The (11-20) facet of alpha-MoB2 (t_film = 6.0 Å) was studied in PBEsol, where its γ_surf equals 2.49 J/m². Within PBE, the (11-20) facet of trigonal ordered In0.5Ga0.5As (P3m1) (t_film = 6.3 Å) is found to have a γ_surf of 0.43 J/m². Within r²SCAN, the (111) facet of auricupride (AuCu3) (t_film = 6.4 Å) is found to have a γ_surf of 1.35 J/m². Within revPBE, the (110) surface of rock-salt CrN (Fm-3m) (8.6 Å film) (remark: not the ground state; doubtful: it includes the strain energy of another functional's geometry) is found to have a γ_surf of 1.00 J/m².